Computed values

When the reaction Ru(tmm)(CO)3 → RuC7H6O3* (in which the surface's O-H bond parts; Ru(tmm)(CO)3 = tricarbonyl(trimethylenemethane)ruthenium) at a full inhibitor layer of butanethiol (bound by BuSH + OH* → C4H9S* + H2O; 5.8 per nm²), less one molecule per cell, on hydroxylated hexagonal La2O3(0001), with 10.0 OH per nm² (1.20 nm² cell) is calculated with rev-vdW-DF2//r2SCAN+rVV10 (remark: not checked against measurements; a higher saddle may lie on the way; an unconfirmed saddle; the slab has a lower form; the surface has many forms, and lower ones may exist), the TS energy relative to separated reactants is 1.97 eV, the activation barrier relative to the adsorbed state is 2.55 eV and the change in transition-state energy due to the inhibitor (inhibited − uninhibited, most favorable site on each) is 1.98 eV.